DFT results

## (101)-oriented alpha-cristobalite SiO2 with 4.9 Q3 Si-OH surface sites per nm², band of the umbrella of CH3 bonded to Si (3 modes per cell) at the reacting site before the step O-SiMe3* + HfCl4 → O-HfCl3* + SiMe3Cl (earlier: SiMe3(NMe2) binds at O-H and loses NMe2 as HNMe2), lateral cell size 1.6 nm²
rev-vdW-DF2 results
remark: not checked against measurements
surface-normal component of the infrared intensity per cell: 17 km/mol